First-principles data

Task: estimate the hybrid DFT (HSE06) result for LaLuAl2O6 (lanthanum lutetium aluminum oxide) in R32.
Answer: net magnetization 0.00 μB/atom

Task: estimate the DFT-PBE result for EuAsCl in Pnma.
Answer: net magnetization 0.00 μB/atom